Within DFT-HSE06, hexagonal CaAgBi (P-6m2, hexagonal) is found to have a calculated band gap of 0.00 eV.

Within SOGGA11, monoclinic Sr<sub>2</sub>Au<sub>6</sub>Sn (C2/m, monoclinic) (remark: doubtful: it relaxed to a cell whose proportions differ from the given one's by over 8%) is found to have a calculated band gap of 0.00 eV.

Within DFT (LDA), monoclinic Sc<sub>4</sub>AsS<sub>4</sub> (C2/m, monoclinic) is found to have a calculated band gap of 0.00 eV.

tetragonal SiGe<sub>4</sub>C<sub>3</sub> (I-42m, tetragonal) (ε<sub>biax</sub> = +1.5% in the (100) plane) was studied in HSEsol, where its calculated band gap equals 0.93 eV.

Within DFT-HSE06, Pd3Ni3GeSi5 (P4mm) (-3.6% uniaxial strain along [110], other dimensions held) is found to have a calculated band gap of 0.00 eV.

Within vdW-DF-cx, tetragonal Ca<sub>3</sub>PbSe<sub>4</sub> (P4/mmm, tetragonal) is found to have a calculated band gap of 1.22 eV.

tetragonal BaLu<sub>2</sub>PdO<sub>5</sub> (P4/mbm, tetragonal) was studied in DFT-HSE06, where its calculated band gap equals 3.84 eV.

Within r2SCAN+D3(BJ), monoclinic C<sub>6</sub>H<sub>8</sub>N<sub>2</sub>O<sub>3</sub> (C2/c, monoclinic) (under 3 GPa pressure) is found to have a calculated band gap of 3.32 eV.

monoclinic Ca<sub>3</sub>MgZn<sub>2</sub>N<sub>2</sub>P<sub>2</sub> (Pm, monoclinic) was studied in vdW-DF3-opt1, where its calculated band gap equals 0.74 eV.

stannite-type Cu<sub>2</sub>CdGeTe<sub>4</sub> (under uniaxial strain of +2% in the [001] direction, other dimensions fixed) was studied in DFT-HSE06, where its calculated band gap equals 0.61 eV.

Within revM11, NaCl-type CdS (+3.6% biaxial strain in (111), no Poisson relaxation) is found to have a calculated band gap of 5.64 eV. As measured, unstrained CdS (wurtzite, P63mc) has a band gap of 2.42 eV (at Γ).

orthorhombic Ti<sub>3</sub>Co<sub>5</sub> (Cmmm, orthorhombic) (under uniaxial strain of -0.5% in the [001] direction) was studied in DFT-PBEsol, where its calculated band gap equals 0.00 eV.

Within DFT-HSE06, trigonal MnRe<sub>2</sub>O<sub>8</sub> (P-3m1, trigonal) (ε<sub>biax</sub> = +0.5% in the (0001) plane) (remark: not the ground state) is found to have a calculated band gap of 3.52 eV.

orthorhombic PbLaAgS<sub>2</sub>Se (Cmcm, orthorhombic) was studied in revPBE0, where its calculated band gap equals 2.95 eV.

Within DFT-r2SCAN, Na2CO3 (P63/mmc) is found to have a calculated band gap of 3.98 eV.

tetragonal Zn<sub>5</sub>SeTe<sub>4</sub> (I-4, tetragonal) was studied in DFT (LDA), where its calculated band gap equals 1.27 eV.

Within PBEsol+SOC, tetragonal BaNdV<sub>2</sub>O<sub>5</sub> (P4/mmm, tetragonal) (cell parameters taken from BaNdMn<sub>2</sub>O<sub>5</sub>) is found to have a calculated band gap of 0.00 eV.

Within optB88-vdW, LaIrAs (I41md) (-1.5% uniaxial strain along [100]) is found to have a calculated band gap of 0.00 eV. In the lab, unstrained LaIrAs (I41md) shows a band gap of 0 eV (a metal, no gap).

Within MS2, monoclinic SnWO<sub>5</sub> (C2, monoclinic) (under uniaxial strain of +1% in the [010] direction) is found to have a calculated band gap of 2.51 eV.

Ba3SrTa2O9 (P63/m) (+0.8% biaxial strain in the (0001) plane) was studied in DFT-HSE06, where its calculated band gap equals 5.71 eV.

Within DFT-HSE06, trigonal Sc<sub>2</sub>C (P-3m1, trigonal) (-2.25% biaxial strain in (0001), no Poisson relaxation) is found to have a calculated band gap of 0.00 eV.

S (C2/c) was studied in rev-vdW-DF2, where its calculated band gap equals 1.80 eV. Experimentally, S (native sulfur, Fddd) has a band gap of 2.6 eV (approximate).

monoclinic Ag<sub>4</sub>HgGe<sub>2</sub>S<sub>7</sub> (Cc, monoclinic) was studied in DFT-HSE06, where its calculated band gap equals 1.69 eV.

N2O (Pnma) (+1.12% shear strain between [001] and [100]) was studied in r2SCAN+D3(BJ), where its calculated band gap equals 6.24 eV.

monoclinic AlGa<sub>3</sub>P<sub>2</sub>As<sub>2</sub> (Cm, monoclinic) (under 2 GPa pressure) was studied in DFT-r2SCAN, where its calculated band gap equals 1.61 eV.

RbKNaP (P63mc) was studied in PBEsol+SOC, where its calculated band gap equals 0.26 eV.

orthorhombic TlOI (Pmmn, orthorhombic) was studied in rev-vdW-DF2, where its calculated band gap equals 0.00 eV.

Within HISS, triclinic C<sub>2</sub>H<sub>9</sub>N<sub>5</sub>S<sub>7</sub> (P-1, triclinic) is found to have a calculated band gap of 1.82 eV.

tetragonal GeS<sub>2</sub> (I-42d, tetragonal) was studied in HLE17, where its calculated band gap equals 3.06 eV. As measured, GeS2 (amorphous) has an optical gap of 3.2 eV (298 K, approximate).

orthorhombic Cu<sub>2</sub>ZnSiS<sub>4</sub> (Pmn2<sub>1</sub>, orthorhombic) (under uniaxial strain of +1.5% in the [001] direction, other dimensions fixed) was studied in DFT-r2SCAN, where its calculated band gap equals 1.75 eV. As measured, unstrained Cu2ZnSiS4 (wurtz-stannite, Pmn21) has a band gap of 3.1 eV (indirect, E parallel to c, extrapolated to 0 K).

hexagonal VInO<sub>3</sub> (P6<sub>3</sub>/mmc, hexagonal) (cell parameters taken from VGaO<sub>3</sub>) was studied in DFT-PBEsol, where its calculated band gap equals 0.00 eV.

Within DFT (LDA), Ag3BiSe4 (C2/m) is found to have a calculated band gap of 0.00 eV.